Simulation summary

BiCuTe2 (R3m, #160), temperature: 300, bands: hse06; Boltzmann transport at a constant relaxation time (r2SCAN's bands fitted to HSE06's, with spin-orbit coupling); S (undoped, T = 300 K): -60 μV/K
SbS (P-3m1, #164), temperature: 300; a constant relaxation time in r2SCAN with spin-orbit coupling; S (undoped, T = 300 K): -61 μV/K
Ra3PbO (P63/mmc), temperature: 300, bands: hse06; Boltzmann transport at a constant relaxation time (r2SCAN's bands fitted to HSE06's, with spin-orbit coupling); S (undoped, T = 300 K): 4 μV/K
HfMoTe2SeS (P-3m1), temperature: 300; a constant relaxation time in r2SCAN with spin-orbit coupling; S (undoped, T = 300 K): -102 μV/K
HfTeS (C2/m, #12), temperature: 300, bands: hse06; Boltzmann transport at a constant relaxation time (r2SCAN's bands fitted to HSE06's, with spin-orbit coupling); S (undoped, T = 300 K): 4 μV/K
BiTe (P-3m1); Boltzmann transport at a constant relaxation time (r2SCAN's bands fitted to HSE06's, with spin-orbit coupling); S (undoped, T = 300 K): 43 μV/K; conductivity effective mass at an electron concentration of 10²⁰ cm⁻³ and 300 K: 0.39 m₀; CRTA Seebeck coefficient α at an n-type carrier density of 10²⁰ cm⁻³ and 300 K: -50 μV/K; inertial (conductivity) effective mass at 300 K with 10²⁰ holes/cm³: 0.24 m₀; thermopower at 300 K for hole doping of 10²⁰ cm⁻³ within the constant scattering time approximation: 63 μV/K; n-type Fermi surface complexity factor Nv*K* at 10²⁰ cm⁻³ and 300 K: 2.1
Hf2TeSe2S (P2/m), temperature: 300, bands: hse06; Boltzmann transport at a constant relaxation time (r2SCAN's bands fitted to HSE06's, with spin-orbit coupling); S (undoped, T = 300 K): 234 μV/K
SrSnBi2 (I-42d, #122), temperature: 300, bands: hse06; Boltzmann transport at a constant relaxation time (r2SCAN's bands fitted to HSE06's, with spin-orbit coupling); S (undoped, T = 300 K): -3 μV/K
HfTeSe (P2/m, #10), temperature: 300, bands: hse06; Boltzmann transport at a constant relaxation time (r2SCAN's bands fitted to HSE06's, with spin-orbit coupling); S (undoped, T = 300 K): 81 μV/K
Ba3GeO (Pm-3m, #221), temperature: 300, bands: hse06; Boltzmann transport at a constant relaxation time (r2SCAN's bands fitted to HSE06's, with spin-orbit coupling); S (undoped, T = 300 K): -10 μV/K
HfMoTeSe3 (P-3m1, #164), temperature: 300, bands: hse06; Boltzmann transport at a constant relaxation time (r2SCAN's bands fitted to HSE06's, with spin-orbit coupling); S (undoped, T = 300 K): -67 μV/K
Sn3Ge (I-42d), temperature: 300, bands: hse06; Boltzmann transport at a constant relaxation time (r2SCAN's bands fitted to HSE06's, with spin-orbit coupling); S (undoped, T = 300 K): -80 μV/K
Ac2BiO2 (Cmce, #64), temperature: 300, bands: hse06; Boltzmann transport at a constant relaxation time (r2SCAN's bands fitted to HSE06's, with spin-orbit coupling); S (undoped, T = 300 K): 233 μV/K
ZrMoTe2S2 (P-3m1, #164), temperature: 300, bands: hse06; Boltzmann transport at a constant relaxation time (r2SCAN's bands fitted to HSE06's, with spin-orbit coupling); S (undoped, T = 300 K): -87 μV/K
HfMoTe2S2 (P-3m1, #164), temperature: 300, bands: hse06; Boltzmann transport at a constant relaxation time (r2SCAN's bands fitted to HSE06's, with spin-orbit coupling); S (undoped, T = 300 K): -77 μV/K
TiMoS4 (P-3m1), temperature: 300, bands: hse06; Boltzmann transport at a constant relaxation time (r2SCAN's bands fitted to HSE06's, with spin-orbit coupling); S (undoped, T = 300 K): -21 μV/K